Computed values

## Rh$_{4}$AuMg$_{3}$ [Cmmm]
BEEF-vdW results
remark: doubtful: it includes the strain energy of another functional's geometry
energy per atom referenced to the P4/mmm atomic arrangement: 1.308 meV per atom

## TaPtCu$_{2}$ [Pmmn]
SevenNet-l3i5 (machine-learned potential) results
Voigt–Reuss–Hill shear modulus: 48.73 GPa
E$_{Hill}$: 134.5 GPa
ν$_{H}$: 0.380
polycrystalline longitudinal sound velocity: 4.147 km s⁻¹
polycrystalline transverse sound velocity: 1.827 km s⁻¹
Debye temperature from elastic constants: 252.9 K

## BaCdBiBr [P4/nmm]
DFT-HSE06 results
remark: doubtful: it includes the strain energy of another functional's geometry
enthalpy of formation: -1.2 eV per atom

## Au$_{2}$Ag$_{6}$Bi [Immm], at 3 GPa
DFT-HSE06 results
mean atomic volume: 18 Å3/atom

## Mg$_{2}$LuBiO$_{6}$ [R3]
MACE-MPA-0 (machine-learned potential) results
mean atomic volume: 12 Å3/atom

## V$_{4}$CrMn [P4/mmm], (100) plane strained biaxially by +1.2%
DFT-r2SCAN results
remark: doubtful
strain energy per atom: 4.529 meV per atom

## Y$_{3}$C$_{2}$ [R$\bar{3}$m]
DFT-PBEsol results
remark: without LO-TO splitting
highest phonon wavenumber at q = 0 (without LO–TO splitting): 524 cm-1

## ScHfPt4Si2 [Amm2]
DFT-r2SCAN results
D(E) averaged from about 0.2 eV below to about 0.2 eV above E$_{F}$: 0.293 states/eV per atom
Voigt–Reuss–Hill shear modulus: 87.01 GPa
E$_{Hill}$: 228.8 GPa
ν$_{H}$: 0.315
polycrystalline longitudinal sound velocity: 4.819 km s⁻¹
polycrystalline transverse sound velocity: 2.506 km s⁻¹